Calculated properties

compound & space group & system & functional & remark & ²⁷Al principal hyperfine constant Aii (smallest in magnitude) [MHz] & intermediate-magnitude principal value of the ²⁷Al hyperfine tensor [MHz] & ²⁷Al principal hyperfine constant Aii (largest in magnitude) [MHz] \\
\hline
alpha-Al₂O₃ & R3̄c, no. 167 & Y incorporated on the Al sublattice (Y_Al), charge +1, spin 1/2, about C1 symmetry, nucleus: Al with 5 O at 1.79 to 2.00 Å, 2.34 Å from the atom with the most spin & HSE06 & the isotropic part lacks core polarization & -15.7 & -16.4 & -17.1 \\
2H-AlN & - & Si incorporated on the Al sublattice (Si_Al), charge 0, spin 1/2, about Cs symmetry, nucleus: Al with 4 N at 1.88 to 1.90 Å, 3.15 Å from the atom with the most spin & HSE06 & this charge is never the stable one; the isotropic part lacks core polarization & 67.1 & 67.3 & 74.8 \\